First-principles data

- NH2/NH-terminated β-Si3N4(0001) (6.0 NH2 nm⁻², 6.0 NH nm⁻²), band of the bend of NH bonded to two Si (2 modes per cell) at the reacting site before the step N-H* + Si(nPr)Cl3 → N-Si(nPr)Cl2* + HCl, 1.5 nm² surface cell: PBEsol (remark: not checked against measurements) IR band intensity per simulation cell (electric field along the surface normal) 18 km/mol
- otherwise hydrogen-covered silicon (110) face, band of the umbrella of GeH3 bonded to Si (one mode per cell) at the reacting site before the step GeH3* → GeH* + H2(g) (at two bonded surface atoms (Si-GeH3 and Si-H)), 1.3 nm² surface cell: rev-vdW-DF2 (remark: not checked against measurements) IR band intensity per simulation cell (electric field along the surface normal) 76 km/mol
- amorphous SiO2 surface carrying 4.1 × 10¹⁴ OH/cm², band of the Si-O stretch of O bonded to Hf and Si (mixed with the symmetric Hf-O stretch of O bonded to Hf and Si; the higher in wavenumber of 2 such; one mode per cell) at the reacting site after the step O-H* + O-HfCl3* → (O)2HfCl2* + HCl (earlier: HfCl4 binds at O-H and loses Cl as HCl), 1.5 nm² surface cell: PBEsol (remark: not checked against measurements; one small patch, and a learned potential made the glass; the product may have lower forms) IR band intensity per simulation cell (electric field along the surface normal) 370 km/mol
- hydroxyl-terminated monoclinic HfO2(-111) with 2.3 terminal and 2.3 bridged OH per nm², band of the rock of CH3 bonded to Si (mixed with the bend of OH bonded to two Hf; antisymmetric Si-C stretch of CH3 bonded to Si; the 2nd highest in wavenumber of 3 such; 2 modes per cell) at the reacting site after the step O-H* + SiMe3Cl → O-SiMe3* + HCl, 1.3 nm² surface cell: PBEsol (remark: not checked against measurements; the product may have lower forms) IR band intensity per simulation cell (electric field along the surface normal) 3.3 km/mol
- hydroxylated α-Al2O3(0001), with 15.3 bridging OH per nm², band of the symmetric C-H stretch of CH3 bonded to O (3 modes per cell) at the reacting site after the step O-H* + Hf(OMe)4 → O-Hf(OMe)3* + MeOH, 1.4 nm² cell: PBEsol (remark: not checked against measurements; the product may have lower forms; rough, from few k-points) IR intensity per cell summed over both in-plane directions 250 km/mol